Computed values

Calculations on a surface Ir atom (bonded to 9 Ir, and to Ti of the adsorbate; level with the adsorbate-free surface's top heavy atom) beside intact adsorbed Ti(OMe)4 on bare Ir(111) surface (at a coverage of 0.98/nm²) with r²SCAN ΔSCF on r²SCAN+rVV10 geometries (remark: its lab check passed, but had no case like this) yield a BE(Ir 4f7/2) relative to the Fermi edge with single-line experimental calibration of 60.41 eV, a binding energy offset of the iridium 4f7/2 photoemission peak from the substrate's own peak of -0.39 eV, an Ir 4f7/2 initial-state shift vs. the substrate line of -0.57 eV and a final-state contribution to the Ir 4f7/2 core-level shift relative to the substrate peak of 0.18 eV.

Calculations on the reaction W-O + HCl → W-Cl + H-O of one molecule with one W-O bond in amorphous WO3 (lowest found in a search over such bonds) with r²SCAN+rVV10 (remark: this method missed its lab check on reaction energies; a learned potential made the glass; its cells are open ones, with large voids; the search is unsure in glasses with a metal) yield an energy of reaction from the separated gas molecule and glass, negative when energetically favored of -1.27 eV.

With optB88-vdW//rev-vdW-DF2, we obtain for *CHCCH₂O → *CHCCHO + *H over Co(0001) (remark: the same calculation in rev-vdW-DF2 missed its lab check) an E_a from the adsorbed reactant of 0.67 eV.

With r2SCAN, we obtain for an yttrium-on-silicon substitution in iridium monosilicide (Pnma) (chemical-potential range limited by precipitation of the pure elements or by vacancies forming spontaneously, without other compounds as competing phases) (remark: not checked against measurements) a solution energy of Y under Ir-rich conditions, relative to bulk Y of 0.24 eV and a solution energy of Y under Si-rich conditions, relative to bulk Y of 1.71 eV.